Computed values

As measured, MnNiSb (F-43m) has a Curie-Weiss temperature of 910 K. With PBE linear response, we obtain for half-Heusler MnNiSb (space group F-43m) (transition: Curie) a Weiss temperature from linear-response exchange parameters of 1222 K.

Measurements on CuCr2O4 (spinel) find a Curie-Weiss temperature of -600 K. With r2SCAN+U linear response, we obtain for CuCr2O4 (space group I41/amd) (transition: Curie) a Weiss temperature from linear-response exchange parameters of -172 K.

With PBE linear response, we obtain for CaMnGe (space group P4/nmm) (transition: Néel) a Weiss temperature from linear-response exchange parameters of -1730 K.

Calculations on NaMoO2 (space group R-3m, no. 166) with r2SCAN linear response yield a Weiss temperature from linear-response exchange parameters of -1358 K.

With r2SCAN linear response, we obtain for BaMn2As2 (barium manganese arsenide) (space group I4/mmm, no. 139) a Weiss temperature from linear-response exchange parameters of -2406 K.

As measured, RbNiF3 (6H, P63/mmc) has a Curie-Weiss temperature of -300 K (Curie-Weiss susceptibility fit). With r2SCAN linear response, we obtain for cubic rubidium nickel fluoride (space group Pm-3m, no. 221) (transition: Néel) a Weiss temperature from linear-response exchange parameters of -365 K, a magnon bandwidth from linear-response theory of 97 meV and a spin-wave speed c from linear-response exchange parameters of 34.9 km s⁻¹.

With r2SCAN linear response, we obtain for WMo(PO4)2 (space group Cm) a Weiss temperature from linear-response exchange parameters of -899 K.

With r2SCAN linear response, we obtain for KPdF3 (space group Pm-3m, no. 221) (transition: Néel) a Weiss temperature from linear-response exchange parameters of -1041 K, a magnon bandwidth from linear-response theory of 387 meV and a spin-wave speed c from linear-response exchange parameters of 145.4 km s⁻¹.

Calculations on NiF3 (nickel trifluoride) (space group R-3, no. 148) (transition: Curie) with PBE+U linear response yield a Weiss temperature from linear-response exchange parameters of 80 K, a magnon bandwidth from linear-response theory of 416 meV and a magnon stiffness (linear response) of 242 meV Å².

Calculations on CuMnSe2 (space group Pna21, no. 33) (transition: Curie) with r2SCAN linear response yield a Weiss temperature from linear-response exchange parameters of 521 K.

With PBE linear response, we obtain for Fe3Co2 (space group R-3m, no. 166) (transition: Curie) a Weiss temperature from linear-response exchange parameters of 2157 K, a magnon bandwidth from linear-response theory of 1335 meV and a magnon stiffness (linear response) of 487 meV Å².

Calculations on Fe3CrO6 (space group R-3, no. 148) (transition: Curie) with r2SCAN linear response yield a Weiss temperature from linear-response exchange parameters of -955 K, a magnon bandwidth from linear-response theory of 154 meV and a magnon stiffness (linear response) of 1958 meV Å².